DFT results

compound  space group  system  functional  remark  result
MgAl3  Pm-3m  -  anisotropic Eliashberg theory in r2SCAN  -  r2SCAN superconducting critical temperature from the anisotropic Eliashberg equations with any spin–orbit coupling (SOC) correction applied 0.4 K
monoclinic Bi₂FeCrO₆  #4  -  r2SCAN+U  -  K_0 120 GPa
monoclinic NaScTi₂O₆  #11  -  PBE0  without LO-TO splitting  highest-frequency Γ mode without LO–TO splitting 800 cm-1
cubic Tl₂BiSb  #225  -  r2SCAN meta-GGA  -  calculated electronic band gap 0.00 eV
monoclinic ZrTeO₄  #15  (121) surface plane  r2SCAN meta-GGA  perhaps lowered by a distortion  surface energy γ 0.18 J m-2
SbSe  Pbcm  -  r2SCAN+rVV10  -  cell volume per atom 28.8 Å³ per atom
trigonal Rb₂Y₂Al₂OS₆  #162  -  r2SCAN meta-GGA  -  crystal density 3.27 g/cm³; E_compound − E_competing phases 93 meV per atom; E_coh 4.90 eV/atom
tetragonal CdBe₃Se₄  #121  carriers: holes  a model fitted to full electron-phonon transport (PBEsol, on bands fitted to HSE06's, with spin-orbit coupling)  -  highest direction-averaged hole power factor (PF), modeled by a fit to full matrix elements 7.1 μW/(cm K²)
rhombohedral ZnSc₈Hf₃Zr₄N₁₆  #160  -  r2SCAN, for the best-conducting or the mean polarisation  -  first plasmon energy E_p (best-conducting or mean polarisation) 2.14 eV
rhombohedral Ba₃Sn₂O₆  #161  gap: G0W0  G₀W₀@r2SCAN  -  calculated E_g^dir (G0W0, no excitonic effects) 3.97 eV
tetragonal YI₂  #139  (105) surface plane  r2SCAN+rVV10  -  surface energy γ 0.24 J m-2
orthorhombic ordered Ga₀.₅Al₀.₅F₃  #74  -  Boltzmann equation in the hybrid HSE06  -  relative coherence contribution to the lattice thermal conductivity at 300 K (BTE, HSE06) 5.27 %; ratio of κ_L along the most conductive direction to that along the least conductive at 300 K (Boltzmann transport, HSE06) 1.15; phonon thermal conductivity κ_ph in the direction where it is lowest, from the Boltzmann equation with HSE06 at 300 K 8.09 W/m·K; avg. phonon linewidth/frequency (300 K, BTE, HSE06) 1.49 %; directionally averaged HSE06 κ_L at 300 K 8.8 W/m·K
cubic FeBe₄Si  #216  -  r2SCAN meta-GGA  -  cell volume per atom 8.2 Å³ per atom
orthorhombic Pd₃S  #63  -  DFT-LDA  -  K_0 157 GPa
ZnBeSe2  R3m  -  r2SCAN+rVV10  -  calculated min. direct gap 2.90 eV
Pd3P4S2  Pbca  -  HSE06+D3  -  magnetic moment 0.00 Bohr magnetons per atom